Simulation summary

HSE06 (relaxed in HSE06) predicts that O-vacancy defect in an a-Sn-Zn-O film composition of Sn:Zn = 1:1 (atomic) (mean over sites) (remark: a learned potential made the glass; not checked against measurements) has a lowest single-hop vacancy migration barrier, charge +2 of 0.54 eV. r²SCAN predicts that an In atom (bonded to 5 O and 1 H; to 6 O without the defect; 2.00 Å from the defect) at an O vacancy holding two H (charge +2; as one H on metal and a hydroxyl; the missing O was bonded to 3 In; nearest metals In at 2.0 Å, In at 2.1 Å, In at 2.3 Å, Zn at 3.4 Å and In at 3.6 Å) in amorphous In-Zn-O with In:Zn = 5:1 (remark: not checked against measurements; a learned potential made the glass; without the cell's charged background, about 0.2 eV higher per unit of positive charge; with the core hole its sign may differ) has an In 1s binding energy shift without final-state effects, relative to the In average in the defect-free film of 0.39 eV and an initial-state ΔBE(In 1s) vs. the same atom without the defect of 1.03 eV. ωB97M-V/SMD//B3LYP-D4 gives Si–O bond scission in Si(OH)F₂-OSiH₃, a molecular model of SiO₂, via acidic hydrolysis with H₃O⁺ in water (4 further explicit waters, etchant at 1 mol/L, associative path) (remark: this method missed its lab check; probably too high, as the hydronium must stay beside the bond) an electronic energy change from the isolated reactants to intermediate 3 (adduct) of -16.2 kJ/mol, an electronic energy of the fourth transition structure (breaking of the Si–O bond) measured from the reactants at infinite separation of -5.7 kJ/mol and a relative electronic energy of the product complex (separated reactants set to zero) of -23.2 kJ/mol. DD-PBE0 on HSE06 geometries predicts that substitutional Mg on the Al site complexed with substitutional O on the N site in AlN (charge +1, spin 1/2, about Cs symmetry, nucleus: O with 3 Al at 1.89 to 1.93 Å and 1 Mg at 2.02 Å, part of the defect, 3.36 Å from the atom with the most spin) has a ¹⁷O isotropic hyperfine coupling constant of 1.12 MHz, a ¹⁷O dipolar hyperfine coupling T (A∥ = a_iso + 2T) of -0.59 MHz, a ¹⁷O NQCC of 1.79 MHz and a spin-up minus spin-down electron count in the atom's Voronoi cell of 0.002 electrons. RPBE//rev-vdW-DF2 gives Si₂Cl₆ on PF₃-precovered (1.9 nm⁻²) Ni-terminated δ-Ni₂Si(100), b<a<c (1.05 nm² cell) (remark: the same calculation in rev-vdW-DF2 missed its lab check on clean surfaces) a ΔE_ads (negative for stable adsorption) of 0.84 eV and a ΔΔE_ads vs. clean surface (positive = weaker binding) of 0.57 eV. rev-vdW-DF2 gives the band of the Mo-O stretch of O bonded to Mo (the lower in wavenumber of 2 such; one mode per cell) at the reacting site after the step S-H* + MoO2Cl2 → S-MoO2Cl* + HCl on ZB ZnS(110) at a coverage of 1 H₂S per top-layer Zn (2/3 as H₂S*, 1/3 as SH* + H*) (1.2 nm² cell) (remark: the product may have lower forms) a ν̃_harm of 910 cm-1. DD-r²SCAN predicts that substitutional vanadium on the B site in cubic BN (F4̄3m) (net spin 1 μB at charge +1 and 2 μB at charge 0) (remark: such values missed their lab check) has a Franck–Condon relaxation energy in charge state +1 after a vertical transition from charge state 0 of 0.54 eV, a Huang–Rhys factor on the q = +1 potential energy surface, starting from the q = 0 structure of 4.6, an effective vibrational energy ħΩ of the charge +1 state along the +1/0 configuration coordinate of 107 meV, a Franck–Condon relaxation energy in charge state 0 after a vertical transition from charge state +1 of 0.57 eV, a Huang–Rhys factor on the q = 0 potential energy surface, starting from the q = +1 structure of 4.7 and an effective vibrational energy ħΩ of the charge 0 state along the +1/0 configuration coordinate of 111 meV. r²SCAN predicts that substitutional Na on the Sn site complexed with a vacant O site in alpha-SnO (P4/nmm) (charge +1) has a mean Bader charge per atom for 2 O atoms lying 2.2 Å from the defect center of -1.33 e, a mean Bader charge per atom for 2 Sn atoms lying 2.9 Å from the defect center of 1.25 e, a Q_O (Bader, single atom at r = 3.0 Å from the defect centre) of -1.32 e, a Q_Sn (Bader, single atom at r = 3.2 Å from the defect centre) of 1.25 e, a mean Bader charge per atom for 2 O atoms lying 3.2 Å from the defect center of -1.32 e and a mean Bader charge per atom for 2 Sn atoms lying 3.7 Å from the defect center of 1.33 e. RPBE-D3//r²SCAN+rVV10 predicts that hexafluoroacetylacetone (enol) adsorbed on amorphous Al2O3 with 7.2 F per nm² (coverage 0.90 per nm², intact) (remark: not checked against measurements; one small patch, and a learned potential made the glass; the surface is metastable, as it has a lower form) has a binding energy to the surface (negative if bound) of -1.05 eV. HSE06 ΔSCF on r²SCAN geometries predicts that an O atom (neighbours Ga at 1.82 Å (which has 4 O), In at 2.04 Å (5 O), In at 2.19 Å (6 O)) in amorphous In-Ga-O with In:Ga = 2:1 (defect-free, quenched sample 4) (remark: not checked against measurements; a learned potential made the glass) has an O 1s core-level binding energy shift relative to the O average in the defect-free film of -0.39 eV. PBEsol on HSE06 geometries gives an Ag interstitial in monoclinic HfO₂ (P2₁/c) (charge +2, spin 1/2, about Ci symmetry, nucleus: O with 1 Ag at 2.07 Å and 3 Hf at 2.13 to 2.23 Å, 2.07 Å from the atom with the most spin, mean of 2 alike) a ¹⁷O isotropic hyperfine coupling constant of -23.6 MHz, a ¹⁷O dipolar hyperfine coupling T (A∥ = a_iso + 2T) of -24.3 MHz, a ¹⁷O NQCC of -4.36 MHz and a spin-up minus spin-down electron count in the atom's Voronoi cell of 0.148 electrons. RPBE//rev-vdW-DF2 predicts that CCHNH₂(ads) → CCHNH(ads) + H(ads) on CoSi₂(110) with mixed Co/Si termination (remark: not checked against measurements) has a reaction energy for separately adsorbed reactants and products of 0.24 eV. DD-PBE0 on HSE06 geometries gives substitutional Sn on the Si site complexed with substitutional Sn on the Si site in alpha-quartz SiO₂ (P3₂21) (charge -1, spin 1/2, about C1 symmetry) (remark: a lower, rearranged state exists) a spin population summed over all O atoms of 0.61 electrons, a spin population summed over all Si atoms of 0.01 electrons and a spin population summed over all Sn atoms of 0.38 electrons. binary-encounter-Bethe (BEB) theory on G0W0 levels//ωB97X-D3(BJ) predicts that gaseous AlH2(iPr) (name: dihydrido(isopropyl)aluminium) (remark: this method missed its lab check) has a maximum total electron ionization cross section σ_max of 13.2 Å². r²SCAN+rVV10//rev-vdW-DF2 predicts that the reaction SiHCl3* → SiHCl2* + Cl* on Si-terminated NiSi2(111) precovered with 7.8 CO per nm² (1.15 nm² cell) (remark: the same calculation in rev-vdW-DF2 missed its lab check on clean surfaces' barriers; the surface itself rearranges; the layer rearranges into a lower form than its reference; the layer has a lower arrangement that the search missed; counts from the reactant's rearranged layer; the top may be too high, as its layer is in a higher form than the reactant's; the layer is metastable; the barrier may be too low, as DFT didn't follow the whole path) has a barrier height from the adsorbed reactant to the transition state of 2.07 eV. DD-PBE0 on HSE06 geometries predicts that substitutional Be on the Ga site complexed with substitutional In on the Ga site in β-Ga₂O₃ (charge +1, spin 1, on the Ga site with 4 O at a mean 1.84 Å and the Ga site with 6 O at a mean 2.00 Å, about C1 symmetry, nucleus: O with 1 Be at 1.73 Å and 2 Ga at 1.93 to 2.11 Å, 2.59 Å from the atom with the most spin) has a ¹⁷O isotropic hyperfine coupling constant of -34.7 MHz, a ¹⁷O dipolar hyperfine coupling T (A∥ = a_iso + 2T) of -57.6 MHz, a ¹⁷O NQCC of -10.0 MHz and a spin-up minus spin-down electron count in the atom's Voronoi cell of 0.740 electrons. RPBE//r²SCAN+rVV10 gives a neutral Bi atom on Si's site in clean Si(001)-(2×1) surface with P as the topmost atomic layer (2.36 nm² cell) (remark: r2SCAN+rVV10 missed its lab check) a segregation energy from the ninth to the second atomic layer, negative if favourable of -1.05 eV, a ΔE_seg (L9 → L3, trough site between dimer rows), <0 favourable of -0.49 eV, a fourth-layer segregation energy between the dimer rows, referenced to the ninth layer, negative if favourable of -0.32 eV, a fourth-layer segregation energy under a dimer row, referenced to the ninth layer, negative if favourable of 0.36 eV and a ΔE_seg (L9 → L6), <0 favourable of 0.00 eV. PBEsol on r²SCAN geometries predicts that vacancy-assisted Si migration in hexagonal VN (P6̄m2) (on N's site, paired with a vacancy of N) (remark: not checked against measurements; a structure wasn't relaxed in its final electronic state; an upper bound; activation energies built on it missed their lab check) has a migration energy in the (001) plane of 3.57 eV, an upper bound on the migration barrier for three-dimensional diffusion of 4.86 eV and an energy of the highest solute–vacancy exchange transition state above the lowest-energy solute–vacancy pair of 1.63 eV. RPBE-D3(0) on r²SCAN+rVV10 geometries gives one H2 molecule on free-standing graphene with a trivacancy (remark: r2SCAN+rVV10 missed its lab check on the few such cases measured; bonds of the sheet break open; one such state, which may not be the lowest) an E(dissociated, chemisorbed) − E(free gas + sheet) of -2.64 eV. HSE06 on r²SCAN geometries gives an extra Ni atom in amorphous WO3 (charge +2, Fermi level at mid-gap, mean over cells' lowest sites) (remark: not checked against measurements; a learned potential made the glass; the glass settled further in some cells) a solution energy with a gas-phase Ni atom as reference of -7.26 eV. r²SCAN predicts that Mn at the coincidence interface of Ru(0001) with N-terminated wurtzite AlN(000-1) (substituting for Ru 1.0 Å from the interface plane, one solute atom per 0.76 nm², matched at 4:3 surface cells, rotated by 30°, AlN strained by 0.5% and 0.5%) (remark: not checked against measurements; an idealized interface, with no sites tried inside the AlN) has an E_seg relative to a substitutional site in bulk Ru (negative if bound) of -0.63 eV. r²SCAN+rVV10 predicts that (3-dimethylaminopropyl)dimethylindium adsorbed on hydroxylated bixbyite In2O3(111), with 3.4 bridging OH per nm² (coverage 0.56 per nm², intact) (remark: not checked against measurements; partly dissociated, with a bond stretched by over 18%; electrons probably enter the slab's conduction band, so it's sensitive to the cell and method; a bond of the surface opens) has a binding energy to the surface (negative if bound) of -1.30 eV. r²SCAN gives a Zn atom (with a share of the trapped electrons; neighbours O at 1.95, 2.01 and 2.07 Å; nearest metal Zn at 2.53 Å; 1.65 Å from the defect) at an O vacancy (charge 0; the missing O was bonded to 1 In and 3 Zn; nearest metals Zn at 1.5 Å, Zn at 1.7 Å, Zn at 1.8 Å, In at 2.8 Å and In at 2.9 Å) in amorphous In-Zn-O with In:Zn = 1:2 (remark: not checked against measurements; a learned potential made the glass; with the core hole its sign may differ) a Zn 1s binding energy shift without final-state effects, relative to the Zn average in the defect-free film of 0.72 eV and an initial-state ΔBE(Zn 1s) vs. the same atom without the defect of 0.90 eV. ωB97M-V/C-PCM//B3LYP-D4 predicts that the aqueous cleavage of the Al-P bond of AlCl2(H2O)-PH2 (a cluster model of AlP) by OH⁻ (3 further explicit waters, etchant at 1 mol/L, hydrolysis) (remark: this method missed its lab check; a lower path may exist; the metal has fewer neighbors than in many solids, so may react far more easily than its film; the metal may hold too few waters; ωB97M-V's barriers on metals are below measured ones) has an overall free-energy barrier ΔG‡ (25 °C, largest climb from the reactants or any earlier minimum) of 40.6 kJ/mol and a log10 k (Eyring, per bond, k in s⁻¹, 25 °C, 1 M etchant) of 5.7.